{"compound": "InLaGe", "space_group": "C2/m", "method": "r²SCAN", "E_form [eV atom⁻¹]": -0.7}
{"compound": "Ga2CdZr", "space_group": "P4/mmm", "system": "pressure: 1.5 GPa", "method": "HISS", "calculated energy band gap [eV]": 0.0}